Compound	Space group	Functional	Remark	Result
GdNa₃Br₆	P2₁/c, no. 14	r2SCAN+rVV10	-	electrons per atom (filled shells, Gd 5d) 1.7; electrons per atom (filled shells, Gd 4f) 7.1; band centre from the valence band top (filled shells, Gd 4f) -3.65 eV; electrons per atom (filled shells, Br 4p) 5.5; band centre from the valence band top (filled shells, Br 4p) -1.19 eV
Al₃Sr₂	Fdd2, no. 43	r²SCAN	-	permittivity at 633 nm (ε1) -7.6; permittivity at 633 nm (ε2) 19
Ir₂RhSr₂	Immm, no. 71	r²SCAN	-	mean Bader charge (Sr) 1.33 e; mean Bader charge (Rh) -0.68 e; mean Bader charge (Ir) -0.99 e
Sr4PtO6	R-3c	r2SCAN shifted to the HSE06 gap	-	refractive index at long wavelengths 2.03; electronic permittivity 4.12; refractive index at 589 nm 2.08; birefringence at long wavelengths 0.033; birefringence at 589 nm 0.036; Abbe number 27
In₂AuSr₂	C2/m, no. 12	r²SCAN	-	interband ε2 (0.5 eV) 71; interband ε2 (0.75 eV) 37; interband ε2 (1 eV) 23; interband ε2 (1.25 eV) 16; interband ε2 (1.5 eV) 18; interband ε2 (2 eV) 15
Hf3NiPt2Zn3	P-62m	r²SCAN	-	absorption of a small sphere in water (400 to 700 nm) 14 μm²/μm³; absorption of a small sphere in water (700 to 1350 nm) 5.8 μm²/μm³
InPd₄Mg₅	P4/mmm, no. 123	r²SCAN	-	volume 17 Å³/atom
TmNiSi2	Cmcm	r²SCAN	-	formation energy -0.9 eV/atom
TlRb₂Sb	P2₁/m, no. 11	r2SCAN+rVV10 shifted to the HSE06 gap	-	refractive index at long wavelengths 3.04; electronic permittivity 9.22; refractive index at 589 nm 2.90; birefringence at long wavelengths 1.024; birefringence at 589 nm 1.359; onset of direct absorption at 1 per μm 0.91 eV
BaLaAuTeS2	Cmcm	HSE	-	calculated band gap 1.7 eV
Ti	Ibam, no. 72	r²SCAN	-	interband ε2 (0.5 eV) 64; interband ε2 (0.75 eV) 41; interband ε2 (1 eV) 36; interband ε2 (1.25 eV) 33; interband ε2 (1.5 eV) 37; interband ε2 (2 eV) 32
Pu₃AlTl₂O₁₂	C2/m, no. 12	r2SCAN+U	-	electrons per atom (filled shells, Tl 6s) 1.8; band centre from the valence band top (filled shells, Tl 6s) -2.55 eV; electrons per atom (filled shells, Tl 6p) 0.4; band centre from the valence band top (filled shells, Tl 6p) -2.93 eV; electrons per atom (filled shells, Al 3p) 0.6; band centre from the valence band top (filled shells, Al 3p) -4.04 eV
LaRuAl3	P63/mmc	r²SCAN	-	absorption of a small sphere in water (400 to 700 nm) 14 μm²/μm³; absorption of a small sphere in water (700 to 1350 nm) 4.9 μm²/μm³
V₂P₄S₁₃	P-1, no. 2	r2SCAN+rVV10	-	mean Bader basin volume (V) 10.0 Å³; mean Bader basin volume (P) 10.1 Å³; mean Bader basin volume (S) 28.8 Å³
Ru₂TaTe₆	C2/m, no. 12	r2SCAN+rVV10	-	formation energy -0.3 eV/atom
Ga₈Ag	I4/mmm, no. 139	r²SCAN	-	unscreened plasma energy of free electrons 9.13 eV; least unscreened plasma energy over polarisations 8.93 eV; lowest plasmon 13.65 eV; plasmonic quality −ε1/ε2 at 633 nm 2.3; sunlight absorbed by an opaque piece 9 %; daylight through a 10 nm film 9 %
RuLa₂Ca	C2/m, no. 12	r²SCAN	-	electrons per atom (filled shells, La 5d) 2.3; band centre from the Fermi level (filled shells, La 5d) -1.55 eV; electrons per atom (filled shells, La 4f) 0.2; band centre from the Fermi level (filled shells, La 4f) -1.59 eV; electrons per atom (filled shells, Ru 4d) 7.5; band centre from the Fermi level (filled shells, Ru 4d) -1.93 eV
In₄Ag₄Sr	I4/m, no. 87	r²SCAN	-	mean Bader charge (Sr) 1.40 e; mean Bader charge (Ag) -0.45 e; mean Bader charge (In) 0.10 e
Fe₃Sr₂O₃S₂	Pbam, no. 55	r²SCAN	-	net magnetic moment 0.0 μB/atom
Au₆TlCs₃S₅	P31m, no. 157	r2SCAN with spin–orbit coupling	-	r2SCAN gap with the coupling 2.45 eV
UBi₂Tl₂S₆	C2/m, no. 12	r2SCAN+rVV10	-	electron density of states mass 5.7 m_e; effective density of conduction states at 300 K 3.4e+20 per cm³; distance to the next conduction band of its spin 0.00 eV; hole mass 12 m_e; hole density of states mass 7.7 m_e; effective density of valence states at 300 K 5.4e+20 per cm³
BiRhMg₄	C2/c, no. 15	r²SCAN	-	mean Bader basin volume (Mg) 9.5 Å³; mean Bader basin volume (Rh) 45.6 Å³; mean Bader basin volume (Bi) 63.6 Å³
Ni₃Dy₂Si₅	Ibam, no. 72	r²SCAN	-	states at the Fermi level per eV per atom of its element (Dy 5d) 0.28; states at the Fermi level per eV per atom of its element (Ni 3d) 0.25; states at the Fermi level per eV per atom of its element (Si 3p) 0.16
ScHfAs2	I41/amd	r²SCAN	-	volume 20 Å³/atom
C₉H₁₁AlN₂	C2/m, no. 12	r2SCAN+rVV10 shifted to the HSE06 gap	-	refractive index at 589 nm (along b) 1.56; refractive index at 589 nm (along c) 1.87; refractive index at 589 nm (perpendicular to the bc plane) 1.99
InPd₃Sr₂	P6₃/mmc, no. 194	r²SCAN	-	width of hyperbolic range 0.00 eV; mean interband ε2 from 800 to 2500 nm 31
AlAg₂Sr₆	Fmmm, no. 69	r²SCAN	metallic, and in good metals electrons carry most of the heat	bulk over shear modulus 1.54; longitudinal sound speed 3.21 km/s; transverse sound speed 1.89 km/s; mean sound speed 2.10 km/s; Debye temperature 185 K; minimum lattice thermal conductivity 0.34 W/(m K)
Mg2PH	R-3m	r²SCAN	-	electron mass (in the ab plane) 0.42 m_e; electron mass (along c) 0.47 m_e
MnCuAgF₆	P4₂nm, no. 102	r2SCAN+U	-	log moment slope with log volume -0.14; hydrostatic bulk modulus 98.6 GPa
RaTl₂S₂	R-3m, no. 166	r2SCAN+rVV10	-	electron density of states mass 1.6 m_e; effective density of conduction states at 300 K 5e+19 per cm³; distance to the next conduction band 0.57 eV; hole mass 0.45 m_e; hole density of states mass 0.44 m_e; effective density of valence states at 300 K 7.2e+18 per cm³
MgMnCu4Al2	P4/mmm	r2SCAN with spin–orbit coupling	-	spin magnetisation 0.42 T
Bi₂Sr₂O₂S₃	C2/m, no. 12	r²SCAN	-	hole mass (at 15° from the normal to the bc plane) 0.32 m_e; hole mass (along b) 0.67 m_e; hole mass (at 15° from c) 1.7 m_e